Simulation summary

We ran DFT-r2SCAN on YGa₇N₈ (Cm, #8) and found that its energy of formation is -0.70 eV per atom.
We ran r²SCAN+rVV10 on CuInTeS (I2₁2₁2₁, #24) and found that its energy of formation is -0.44 eV per atom.
We ran DFT-HSE06 on InV3O9 (C2/c) and found that its energy of formation is -2.28 eV per atom.
When Zr₃SbN (Cmcm, #63) is calculated with DFT-r2SCAN, the energy of formation is -1.22 eV per atom.
When FeW7(P2O7)8 (P-1) is calculated with r²SCAN+U, the energy of formation is -2.33 eV per atom.
When GdMgGa (P6̄2m, #189) is calculated with DFT-r2SCAN, the energy of formation is -0.54 eV per atom.
We ran HSE06+D3 on CdSnSbP (Cc, #9) and found that its energy of formation is -0.05 eV per atom.
When CaNiF₅ (C2/c, #15) is calculated with DFT-r2SCAN, the energy of formation is -2.90 eV per atom.